{"formula": "HfCu2Ba2Se5", "sg": "C2/m", "xc": "r²SCAN", "enthalpy of formation [eV atom⁻¹]": -1.50}
{"formula": "BeMg3S4", "sg": "Cm", "xc": "PBEsol", "bulk modulus K [GPa]": 64}
{"formula": "AgYS2", "sg": "P2_12_12_1", "case": "same cell size and shape as YAgSe2", "xc": "HSE06", "remark": "doubtful", "calculated E_g [eV]": 3.21}
{"formula": "Cs2GeP2", "sg": "Ibam", "case": "(100) in-plane biaxial strain of -1.2%", "xc": "PET-MAD-S 1.6 (machine-learned potential)", "remark": "without LO-TO splitting", "highest optical phonon frequency at Γ [cm⁻¹]": 359}
{"formula": "Al4Ru5Ti", "sg": "P4/mmm", "xc": "vdW-DF3-opt2", "remark": "doubtful: it includes the strain energy of another functional's geometry", "enthalpy of formation [eV atom⁻¹]": -0.67}
{"formula": "LaYO3", "sg": "C2/m", "xc": "r²SCAN", "La–neighbour distance averaged over the 7 closest atoms [Å]": 2.489, "Y–neighbour distance averaged over the 7 closest atoms [Å]": 2.434}
{"formula": "BNbO4", "sg": "F-43m", "xc": "BLYP", "frequency of the lowest Γ-point optical mode (negative values denote imaginary frequencies) [cm⁻¹]": 51.77}
{"formula": "CdZnSn2As4", "sg": "I-4", "case": "at 4.5 GPa", "xc": "WC", "mean atomic volume [Å3/atom]": 24.8}
{"formula": "LuBa2PO6", "sg": "Fm-3m", "xc": "r2SCAN-L", "remark": "doubtful", "hole effective mass m_h* harmonically averaged over directions [mₑ]": 1.860}
{"formula": "HgLiBr3", "sg": "C2/m", "xc": "optB88-vdW", "frequency of the lowest Γ-point optical mode (negative values denote imaginary frequencies) [cm⁻¹]": 13.45}
{"formula": "BaYCu2Ge2", "sg": "P-3m1", "xc": "r²SCAN", "length of lattice vector a [Å]": 4.347, "unit-cell parameter c [Å]": 8.129, "ρ [g/cm3]": 6.223, "mean NN distance [Å]": 2.745}
{"formula": "SnPbBa2Se3S", "sg": "Pm", "case": "-1% strain applied along the [001] axis", "xc": "HSE06", "calculated E_g^dir [eV]": 1.836}
{"formula": "AgLiPd2Ti2", "sg": "Amm2", "xc": "PBEsol", "frequency of the lowest Γ-point optical mode (negative values denote imaginary frequencies) [cm⁻¹]": -40.37}
{"formula": "GeSi4C5", "sg": "I-4m2", "case": "same cell size and shape as SnSi4C5", "xc": "HSE06", "calculated E_g [eV]": 2.24}
{"formula": "Al2CuAg", "sg": "Cm", "xc": "WC", "DOS within ~0.2 eV of E_F [states/eV per atom]": 0.328, "average electron speed at the Fermi level [10⁵ m/s]": 9.219}
{"formula": "IrLa2Ca", "sg": "R-3m", "xc": "PET-OMat-S (machine-learned potential)", "remark": "without LO-TO splitting", "highest optical phonon frequency at Γ [cm⁻¹]": 132}
{"formula": "Al2NP", "sg": "Cm", "xc": "r²SCAN", "d_min(P–first shell) [Å]": 2.292, "longest P–neighbour distance in the first coordination sphere [Å]": 2.351}
{"formula": "GaLiF4", "sg": "Cmmm", "xc": "PET-MAD-S 1.6 (machine-learned potential)", "frequency of the lowest Γ-point optical mode (negative values denote imaginary frequencies) [cm⁻¹]": 49.16, "directionally averaged lattice thermal conductivity κ_L at room temperature [W/(m K)]": 7.153, "directionally averaged lattice thermal conductivity at room temperature without isotope scattering [W/(m K)]": 7.184}
{"formula": "ZnInV4C2", "sg": "P-6m2", "xc": "MACE-MPA-0 (machine-learned potential)", "polycrystalline shear modulus in the Voigt-Reuss-Hill approximation [GPa]": 80.49, "Young's modulus (Voigt–Reuss–Hill average) [GPa]": 208.9, "stiffness matrix element C11 [GPa]": 286.9, "stiffness matrix element C12 [GPa]": 117.0, "stiffness matrix element C13 [GPa]": 118.5, "stiffness matrix element C33 [GPa]": 267.4}
{"formula": "In2Cu3Te2", "sg": "R-3m", "xc": "PBEsol", "frequency of the lowest Γ-point optical mode (negative values denote imaginary frequencies) [cm⁻¹]": -32.26}
{"formula": "Cu7Si", "sg": "Fm-3m", "case": "-0.5% strain applied along the [110] axis", "xc": "PBEsol+D3(BJ)", "DOS within ~0.2 eV of E_F [states/eV per atom]": 0.273}
{"formula": "Co5W", "sg": "P-62m", "xc": "PBEsol+SOC", "net magnetic moment μ [μB per atom]": 0.62}
{"formula": "Ti2PS2", "sg": "C2/m", "xc": "LDA", "DOS within ~0.4 eV of E_F [states/eV per atom]": 0.462}
{"formula": "Rh3AuZn2", "sg": "P4/mmm", "xc": "HISS", "calculated E_g [eV]": 0.00}
{"formula": "Sn2SiGe3", "sg": "Imm2", "xc": "rev-vdW-DF2", "remark": "doubtful: it includes the strain energy of another functional's geometry", "enthalpy of formation [eV atom⁻¹]": 0.11}
{"formula": "Hf2MgB6", "sg": "P6/mmm", "xc": "PBEsol", "stiffness matrix element C33 [GPa]": 432.3, "stiffness matrix element C44 [GPa]": 200.1, "Poisson's ratio (Hill)": 0.140, "longitudinal wave speed c_L in a polycrystal [km/s]": 7.698, "isotropic aggregate V_S [km/s]": 4.980, "θ_D from the mean sound velocity [K]": 764.4}
{"formula": "Ba2Ca2P2O", "sg": "I4/mmm", "xc": "DD-r2SCANH", "calculated E_g^dir [eV]": 1.539}
{"formula": "BaMn2Sn2", "sg": "I4/mmm", "xc": "SCAN+rVV10", "enthalpy of formation [eV atom⁻¹]": -0.46}
{"formula": "Al5Mo", "sg": "Amm2", "xc": "PBEsol", "DOS within ~0.2 eV of E_F [states/eV per atom]": 0.461, "polycrystalline shear modulus in the Voigt-Reuss-Hill approximation [GPa]": 31.56, "Young's modulus (Voigt–Reuss–Hill average) [GPa]": 86.94, "direction-averaged Drude plasma frequency [eV]": 5.732, "bulk resistivity × MFP, directional mean [10⁻¹⁶ Ω m²]": 10.83, "Poisson's ratio (Hill)": 0.378}
{"formula": "TiCoNiAl3", "sg": "I4/mmm", "xc": "r²SCAN", "mean atomic volume [Å3/atom]": 13.1}
{"formula": "KCsH2S2", "sg": "Pm", "xc": "RPA@r2SCAN", "alloy formation enthalpy from the R3m parent compounds KHS and CsHS [meV atom⁻¹]": 26.14}
{"formula": "Zr2SSe2Te", "sg": "Pm", "case": "+2.4% axial strain along [001] at fixed cross-section", "xc": "r2SCAN+D3(BJ)", "remark": "doubtful: the gap is so narrow that the bands may be crossed or inverted", "calculated E_g [eV]": 0.11}